At the HSE06 ΔSCF on r2SCAN geometries level, a Ga atom (with a share of the trapped electrons; neighbours O at 1.92, 1.93 and 1.96 Å; nearest metal Zn at 2.49 Å; 1.6 Å from the defect) at an O vacancy holding one H (charge -1; as H on metal; the missing O was bonded to 2 Ga and 1 Zn; nearest metals Ga at 1.6 Å, Zn at 1.6 Å, Ga at 1.9 Å, Zn at 3.6 Å and Ga at 3.8 Å) in amorphous InGaZnO4 (remark: not checked against measurements; a learned potential made the glass; metals trap two of the electrons, and in HSE06 such forms are almost never as stable as charge +1; includes a lasting rearrangement of the glass; without the cell's charged background, about 0.2 eV higher per unit of positive charge) shows a ΔBE(Ga 2p) relative to the Ga mean in the defect-free film of -0.48 eV.